Calculated properties

Compound	Symmetry	Functional	ρ [g/cc]	Average nearest-neighbor distance ⟨dNN⟩ [Å]	Unit-cell parameter a [Å]	Cell length c [Å]	⟨d⟩ from the Pt site to its 14 NNs [Å]
tetragonal Pt₃MoTi₄	P4/mmm	r2SCAN meta-GGA	11.53	2.711	3.265	11.79	2.918